DFT results

We ran PBEsol0 on beta-yttrium pyrosilicate (+3.38% shear strain between [010] and [100]) and found that its computed bandgap energy is 7.14 eV.
We ran PET-OMat-S (machine-learned potential) on Nb3AlC2 (P63/mmc) and found that its volume per atom is 13.7 Å3/atom.
When In4Ga2N3As3 (Cm) is calculated with DFT (PBEsol), the formation energy from the elements is 0.01 eV per atom.
We ran HSE06@PBE on Hf3Si3N8 (R3) (+2.25% uniaxial strain along [0001], other dimensions held) and found that its computed bandgap energy is 3.97 eV.
We ran DFT-LDA on SnGeS2 (Cm) and found that its volume per atom is 20.9 Å3/atom.
We ran DFT (PBEsol) on a 2D sheet of TiPTe3 and found that its vacuum work function is 4.17 eV.
When MnFeP2O6 (Cm) is calculated with PBEsol+U, the magnetization M is 0.93 Bohr magnetons per atom.
We ran DFT (PBE) on wurtzite ZnTe (P63mc) and found that its bulk modulus K is 46 GPa. In the lab, ZnTe (F-43m) shows a bulk modulus of 50.9 GPa.